Task: estimate the r²SCAN+rVV10 result for a shorted capacitor of tetragonal (P42/nmc) ZrO2 (100) between Mo(110) electrodes (8 cation planes thick, clamped to the polar phase's lattice, pseudocubic indices, fourfold axis in the plane along the polar phase's long axis, bcc Mo strained to fit the film, abrupt single-domain model) (remark: not checked against measurements).
Answer: energy relative to the same capacitor with a polar film 32 meV per formula unit and part of the energy relative to the polar capacitor that comes from the two interfaces and the field -0.02 J/m²

Task: estimate the r²SCAN+rVV10 result for (001)-oriented m-ZrO2 (P21/c) between two ruthenium (0001) electrodes shorted to each other (8 cation planes thick, clamped to the polar phase's lattice, twofold axis a along the polar phase's long axis, hcp Ru strained to fit the film, abrupt single-domain model) (remark: not checked against measurements; the electrode is strained by up to 5.5%).
Answer: energy relative to the same capacitor with a polar film -21 meV per formula unit and part of the energy relative to the polar capacitor that comes from the two interfaces and the field 0.09 J/m²

Q: What does PBEsol with a finer k-mesh on r²SCAN+rVV10 geometries give for ZrO2 (tetragonal, P42/nmc, (100) orientation) between the Si-terminated (001) faces of two CoSi2 electrodes shorted together (8 cation planes thick, clamped to the polar phase's lattice, pseudocubic indices, fourfold axis in the plane along the polar phase's long axis, fluorite-type CoSi2 strained to fit the film, abrupt single-domain model) (remark: not checked against measurements; the film's middle turned polar)?
A: The energy relative to the same capacitor with a polar film is 2 meV per formula unit.

Task: estimate the spin-polarized r²SCAN+rVV10 on geometries relaxed without spin result for a shorted capacitor of monoclinic (P21/c) HfO2 (001) between Ti-ended TiN(111) electrodes (8 cation planes thick, clamped to the polar phase's lattice, twofold axis a along the polar phase's long axis, rock-salt TiN strained to fit the film, abrupt single-domain model) (remark: not checked against measurements).
Answer: energy relative to the same capacitor with a polar film 5 meV per formula unit